According to HSE06, a bismuth-for-phosphorus substitution (Bi_P) in ordered chalcopyrite zinc tin phosphide (Bi doping level: 12.5%) has an a of 5.768 Å, a unit-cell edge length c of 11.54 Å, an average distance from the impurity site to the 4 nearest atoms of 2.731 Å and a ΔV_atom/V_atom of 5.445 %.